[HSE06] CdHg11S12 (space group Pm) (remark: doubtful: it includes the strain energy of another functional's geometry): mixing energy relative to CdS and HgS in the R3m structure = 0.091 meV per atom
[HSE06] ordered Cd0.75Hg0.25S (space group No. 6) (remark: doubtful: it includes the strain energy of another functional's geometry): mixing energy relative to CdS and HgS in the R3m structure = 0.366 meV per atom
[PBEsol] Cd5Hg7S12 (space group Pm): mixing energy relative to CdS and HgS in the R3m structure = 3.901 meV per atom